{"formula": "Ta2S3", "sg": "P6322", "xc": "r²SCAN", "electron density-of-states effective mass [mₑ]": 1.4, "effective conduction band density of states (300 K) [per cm³]": 4.3e+19, "separation between the lowest conduction band and the next one of the same spin [eV]": 0.38, "effective mass of a hole (m*h) [mₑ]": 0.65, "hole density-of-states effective mass [mₑ]": 0.80, "valence band effective density of states Nv at 300 K [per cm³]": 1.8e+19}
{"formula": "AgMgRuF₆", "sg": "P-31c", "xc": "r²SCAN", "electron density-of-states effective mass [mₑ]": 10, "effective conduction band density of states (300 K) [per cm³]": 8.4e+20, "separation between the lowest conduction band and the next one of the same spin [eV]": 0.00, "separation between the spin-up and spin-down conduction band minima [eV]": 1.38, "effective mass of a hole (m*h) [mₑ]": 9.6, "hole density-of-states effective mass [mₑ]": 9.4}
{"formula": "Rb₂CuZnF₆", "sg": "I4/mmm", "xc": "r²SCAN", "electron density-of-states effective mass [mₑ]": 18, "effective conduction band density of states (300 K) [per cm³]": 1.9e+21, "separation between the lowest conduction band and the next one of the same spin [eV]": 2.68, "effective mass of a hole (m*h) [mₑ]": 2.7, "hole density-of-states effective mass [mₑ]": 2.9, "valence band effective density of states Nv at 300 K [per cm³]": 1.3e+20}
{"formula": "RbKPb₂Cl₆", "sg": "Amm2", "xc": "r2SCAN+rVV10", "electron density-of-states effective mass [mₑ]": 0.72, "effective conduction band density of states (300 K) [per cm³]": 1.5e+19, "CB1–CB2 separation [eV]": 0.16, "effective mass of a hole (m*h) [mₑ]": 0.40, "hole density-of-states effective mass [mₑ]": 0.39, "valence band effective density of states Nv at 300 K [per cm³]": 6.1e+18}
{"formula": "CsRu(SO₄)₂", "sg": "R-3", "xc": "r²SCAN", "electron density-of-states effective mass [mₑ]": 14, "effective conduction band density of states (300 K) [per cm³]": 1.4e+21, "separation between the lowest conduction band and the next one of the same spin [eV]": 1.40, "effective mass of a hole (m*h) [mₑ]": 14, "hole density-of-states effective mass [mₑ]": 12, "valence band effective density of states Nv at 300 K [per cm³]": 1e+21}
{"formula": "AcTc₂O₈I", "sg": "P-3m1", "xc": "r²SCAN", "electron density-of-states effective mass [mₑ]": 2.7, "effective conduction band density of states (300 K) [per cm³]": 1.1e+20, "CB1–CB2 separation [eV]": 0.00, "effective mass of a hole (m*h) [mₑ]": 28, "hole density-of-states effective mass [mₑ]": 32, "valence band effective density of states Nv at 300 K [per cm³]": 4.5e+21}
{"formula": "LiTaMo₂O₆", "sg": "R3", "xc": "r2SCAN+U", "electron density-of-states effective mass [mₑ]": 9.2, "effective conduction band density of states (300 K) [per cm³]": 7e+20, "separation between the lowest conduction band and the next one of the same spin [eV]": 0.15, "effective mass of a hole (m*h) [mₑ]": 12, "hole density-of-states effective mass [mₑ]": 9.3, "valence band effective density of states Nv at 300 K [per cm³]": 7.2e+20}
{"formula": "RbY₃F₁₀", "sg": "Fm-3m", "xc": "r²SCAN", "electron density-of-states effective mass [mₑ]": 1.3, "effective conduction band density of states (300 K) [per cm³]": 3.6e+19, "CB1–CB2 separation [eV]": 0.80, "effective mass of a hole (m*h) [mₑ]": 20, "hole density-of-states effective mass [mₑ]": 23, "valence band effective density of states Nv at 300 K [per cm³]": 2.7e+21}
{"formula": "Sr₄SbTe₂Br", "sg": "I4/mmm", "xc": "r2SCAN+rVV10", "electron density-of-states effective mass [mₑ]": 0.75, "effective conduction band density of states (300 K) [per cm³]": 1.6e+19, "CB1–CB2 separation [eV]": 0.00, "effective mass of a hole (m*h) [mₑ]": 0.60, "hole density-of-states effective mass [mₑ]": 0.95, "valence band effective density of states Nv at 300 K [per cm³]": 2.3e+19}
{"formula": "NaInGeS₄", "sg": "Cmcm", "xc": "r2SCAN+rVV10", "electron density-of-states effective mass [mₑ]": 0.31, "effective conduction band density of states (300 K) [per cm³]": 4.4e+18, "CB1–CB2 separation [eV]": 0.33, "effective mass of a hole (m*h) [mₑ]": 1.7, "hole density-of-states effective mass [mₑ]": 2.4, "valence band effective density of states Nv at 300 K [per cm³]": 9.2e+19}
{"formula": "La₂HBr₃", "sg": "C2/m", "xc": "r2SCAN+rVV10", "electron density-of-states effective mass [mₑ]": 1.6, "effective conduction band density of states (300 K) [per cm³]": 5.2e+19, "separation between the lowest conduction band and the next one of the same spin [eV]": 0.02, "effective mass of a hole (m*h) [mₑ]": 2.0, "hole density-of-states effective mass [mₑ]": 2.8, "valence band effective density of states Nv at 300 K [per cm³]": 1.2e+20}
{"formula": "GaAl4P5", "sg": "Imm2", "xc": "r²SCAN", "electron density-of-states effective mass [mₑ]": 0.80, "effective conduction band density of states (300 K) [per cm³]": 1.8e+19, "CB1–CB2 separation [eV]": 0.19, "effective mass of a hole (m*h) [mₑ]": 0.57, "hole density-of-states effective mass [mₑ]": 1.9, "valence band effective density of states Nv at 300 K [per cm³]": 6.7e+19}
{"formula": "CdAt", "sg": "P-3m1", "xc": "r2SCAN+rVV10", "electron density-of-states effective mass [mₑ]": 0.13, "effective conduction band density of states (300 K) [per cm³]": 1.2e+18, "CB1–CB2 separation [eV]": 2.07, "effective mass of a hole (m*h) [mₑ]": 0.44, "hole density-of-states effective mass [mₑ]": 1.3, "valence band effective density of states Nv at 300 K [per cm³]": 3.8e+19}
{"formula": "Gd3Cu3Sb4", "sg": "I-43d", "xc": "r²SCAN", "electron density-of-states effective mass [mₑ]": 0.23, "effective conduction band density of states (300 K) [per cm³]": 2.8e+18, "separation between the lowest conduction band and the next one of the same spin [eV]": 0.00, "separation between the spin-up and spin-down conduction band minima [eV]": 0.08, "effective mass of a hole (m*h) [mₑ]": 0.64, "hole density-of-states effective mass [mₑ]": 1.2}
{"formula": "Hf3Ni3Sb4", "sg": "I-43d", "xc": "r²SCAN", "electron density-of-states effective mass [mₑ]": 0.72, "effective conduction band density of states (300 K) [per cm³]": 1.5e+19, "CB1–CB2 separation [eV]": 0.00, "effective mass of a hole (m*h) [mₑ]": 2.0, "hole density-of-states effective mass [mₑ]": 11, "valence band effective density of states Nv at 300 K [per cm³]": 9e+20}
{"formula": "CsRbS", "sg": "P4/nmm", "xc": "r2SCAN+rVV10", "electron density-of-states effective mass [mₑ]": 0.36, "effective conduction band density of states (300 K) [per cm³]": 5.5e+18, "CB1–CB2 separation [eV]": 0.58, "effective mass of a hole (m*h) [mₑ]": 3.4, "hole density-of-states effective mass [mₑ]": 8.4, "valence band effective density of states Nv at 300 K [per cm³]": 6.1e+20}
{"formula": "VO₂", "sg": "Imm2", "xc": "r2SCAN+U", "electron density-of-states effective mass [mₑ]": 8.6, "effective conduction band density of states (300 K) [per cm³]": 6.3e+20, "separation between the lowest conduction band and the next one of the same spin [eV]": 0.15, "effective mass of a hole (m*h) [mₑ]": 7.5, "hole density-of-states effective mass [mₑ]": 11, "valence band effective density of states Nv at 300 K [per cm³]": 8.8e+20}
{"formula": "CsRbCd2F6", "sg": "P4/mmm", "xc": "r²SCAN", "electron density-of-states effective mass [mₑ]": 0.44, "effective conduction band density of states (300 K) [per cm³]": 7.2e+18, "CB1–CB2 separation [eV]": 2.15, "effective mass of a hole (m*h) [mₑ]": 1.1, "hole density-of-states effective mass [mₑ]": 6.3, "valence band effective density of states Nv at 300 K [per cm³]": 4e+20}
{"formula": "Fr₃Ag₂F₉", "sg": "P-3m1", "xc": "r²SCAN", "electron density-of-states effective mass [mₑ]": 9.8, "effective conduction band density of states (300 K) [per cm³]": 7.7e+20, "separation between the lowest conduction band and the next one of the same spin [eV]": 0.19, "effective mass of a hole (m*h) [mₑ]": 12, "hole density-of-states effective mass [mₑ]": 14, "valence band effective density of states Nv at 300 K [per cm³]": 1.3e+21}
{"formula": "α-CrF₄", "sg": "P4₂/mnm", "xc": "r2SCAN+U+rVV10", "electron density-of-states effective mass [mₑ]": 48, "effective conduction band density of states (300 K) [per cm³]": 8.3e+21, "separation between the lowest conduction band and the next one of the same spin [eV]": 0.00, "effective mass of a hole (m*h) [mₑ]": 26, "hole density-of-states effective mass [mₑ]": 21, "valence band effective density of states Nv at 300 K [per cm³]": 2.5e+21}
{"formula": "K₂MnCr₂S₆", "sg": "C2/m", "xc": "r²SCAN", "electron density-of-states effective mass [mₑ]": 3.2, "effective conduction band density of states (300 K) [per cm³]": 1.4e+20, "separation between the lowest conduction band and the next one of the same spin [eV]": 0.07, "separation between the spin-up and spin-down conduction band minima [eV]": 0.43, "effective mass of a hole (m*h) [mₑ]": 5.0, "hole density-of-states effective mass [mₑ]": 6.7}
{"formula": "Rb2PdSe16", "sg": "P-4b2", "xc": "r2SCAN+rVV10", "electron density-of-states effective mass [mₑ]": 1.0, "effective conduction band density of states (300 K) [per cm³]": 2.5e+19, "CB1–CB2 separation [eV]": 0.00, "effective mass of a hole (m*h) [mₑ]": 1.0, "hole density-of-states effective mass [mₑ]": 2.4, "valence band effective density of states Nv at 300 K [per cm³]": 9.2e+19}
{"formula": "Li4FeSbO6", "sg": "C2", "xc": "r2SCAN+U", "electron density-of-states effective mass [mₑ]": 17, "effective conduction band density of states (300 K) [per cm³]": 1.8e+21, "separation between the lowest conduction band and the next one of the same spin [eV]": 0.02, "effective mass of a hole (m*h) [mₑ]": 5.6, "hole density-of-states effective mass [mₑ]": 8.1, "valence band effective density of states Nv at 300 K [per cm³]": 5.8e+20}
{"formula": "LiAl₂SbO₆", "sg": "R3", "xc": "r²SCAN", "electron density-of-states effective mass [mₑ]": 0.47, "effective conduction band density of states (300 K) [per cm³]": 8e+18, "CB1–CB2 separation [eV]": 4.93, "effective mass of a hole (m*h) [mₑ]": 4.1, "hole density-of-states effective mass [mₑ]": 13, "valence band effective density of states Nv at 300 K [per cm³]": 1.2e+21}